Calculated properties

amorphous HfO2 with 6.7 OH per nm², GaCl3 adsorbed, 1.19 nm² cell by rev-vdW-DF2//r2SCAN+rVV10 (remark: not checked against measurements; includes a surface proton's move; one patch of a glass that a learned potential made) → molecular adsorption energy (negative if bound) -2.05 eV
TiN(111), with a full layer of O in the places of the next N, and H on one O in three, reaction Ru(cymene)(chd) → Ru(cymene)* + chd (with further changes of bonds; Ru(cymene)(chd) = (1,3-cyclohexadiene)(p-cymene)ruthenium), 0.93 nm² cell by r2SCAN+rVV10 (remark: not checked against measurements; other bonds change too) → reaction energy (from the separated reactants to the adsorbed products) 0.12 eV, reaction energy (from the separated reactants to the separated products) 0.75 eV, desorption energy of the gaseous product 0.63 eV
amorphous SiO2 with 4.1×10¹⁴ OH/cm², reaction O-H* + Mo(MeCp)(CO)2(NO) → O-Mo(CO)2(NO)* + MeCpH (Mo(MeCp)(CO)2(NO) = dicarbonyl(methylcyclopentadienyl)(nitrosyl)molybdenum) at a full inhibitor layer of bis(dimethylamino)dimethylsilane (bound by SiMe2(NMe2)2 + H* → SiC4H12N* + C2H7N; 2.1 per nm²), less one molecule per cell,, lateral cell area 1.45 nm², under 10 Pa of gas by transition-state theory on r2SCAN+rVV10 (remark: not checked against measurements; a higher saddle may lie on the way; an unconfirmed saddle; one patch of a glass that a learned potential made; the reference layer relaxed to a lower form; the slab has a lower form; with estimated vibrations) → Arrhenius activation energy of the reaction from the adsorbed state (250 °C) 1.70 eV, log10 of the prefactor of the reaction from the adsorbed state in s⁻¹ (250 °C) 11.9, log10 of the rate constant of the reaction from the adsorbed state in s⁻¹ (250 °C) -4.5, log10 of the reverse rate constant in s⁻¹ (250 °C) 3.7, log10 of the reaction probability per collision (250 °C) -16.0